Simulation summary

a collision-limit estimate on CCSD(T)//PBE0-D3(BJ) run on gas-phase reaction BiMe2(SiMe3) → BiMe2 + SiMe3 (remark: not checked against measurements) finished: common logarithm of an upper bound on the high-pressure-limit rate constant in s⁻¹ at 200 °C = -6.6, common logarithm of an upper bound on the high-pressure-limit rate constant in s⁻¹ at 300 °C = -2.2, common logarithm of an upper bound on the high-pressure-limit rate constant in s⁻¹ at 400 °C = 0.9
LAK on r²SCAN geometries run on amorphous InGaZnO4 (cooled at 270 K/ps), O atom (bonded to 1 Ga and 2 Zn; 3.32 Å from the defect) at interstitial H (charge -1; as H on metal; nearest metals Zn at 1.6 Å, Zn at 1.8 Å, In at 2.7 Å, Zn at 3.2 Å and Zn at 3.6 Å) (remark: such values missed their lab check; a learned potential made the glass; the structure isn't a minimum in HSE06; usually not the lowest form at this charge) finished: oxygen-17 quadrupolar coupling C_Q = 4.71 MHz
LAK on r²SCAN geometries run on ZnO (P63mc) with Si on 2.08% of the Zn sites (8.8×10²⁰ cm⁻³), periodic array of neutral dopants, at the undoped r2SCAN lattice, no spin-orbit coupling (remark: not checked against measurements) finished: electron–dopant coupling strength (RMS matrix element × cell volume, Δk = 0.60 Å⁻¹, 1.05 eV from the CB edge) = 30 eV Å³
PBE0-D3(BJ)//ωB97X-D3(BJ) run on the gas-phase silylation SiHCl3 + Si2H6 → SiH3SiHCl2 + SiH3Cl (remark: not checked against measurements) finished: enthalpy of reaction at 298 K = 8.0 kJ/mol
r²SCAN+rVV10 run on bare Ta(110), HfCl4 adsorbed, 1.23 nm² cell finished: nearest-neighbor distance from the molecule's Hf to surface Ta = 2.58 Å, nearest-neighbor distance from the molecule's Cl to surface Ta = 2.56 Å, largest Hf-Cl bond stretch on adsorption = 13 %, net Bader charge of the adsorbed molecule = -1.26 e
HSE06//r²SCAN+rVV10 run on surface-hydroxylated (111)-oriented MgO with 13.1 OH/nm² in bridging positions, modified by adsorption of 8.7 HF/nm², removal of one surface atom as MgF2(g), 0.92 nm² cell (remark: not checked against measurements; a rebuilt layer, which a real surface needn't reach; an upper bound) finished: lowest-energy removal cost among the sites examined, any ligands taken off the surface = 6.56 eV
RPBE//rev-vdW-DF2 run on HCOOH(ads) → COOH(ads) + H(ads) on Mo(110) at a Cl precoverage of 8.9 nm⁻², 1.12 nm² cell (remark: not checked against measurements; the layer rearranges into a higher form than its reference, and a lower one may exist) finished: ΔE of reaction with adsorbates at infinite separation = 1.34 eV
r²SCAN+rVV10 run on polar o-phase (Pca21) ZrO2 (111) film with 5 layers of metal ions and vacuum on both sides, polar axis c, with 1 NH3 taken up on each face per 46 Å² cell (remark: not checked against measurements) finished: bulk-referenced out-of-plane strain between cation planes 1 and 2 (labeled from the face with positive bound polarization charge) = -1.3 %, bulk-referenced out-of-plane strain between cation planes 2 and 3 (labeled from the face with positive bound polarization charge) = 0.7 %, bulk-referenced out-of-plane strain between cation planes 3 and 4 (labeled from the face with positive bound polarization charge) = 0.7 %, bulk-referenced out-of-plane strain between cation planes 4 and 5 (labeled from the face with positive bound polarization charge) = 0.3 %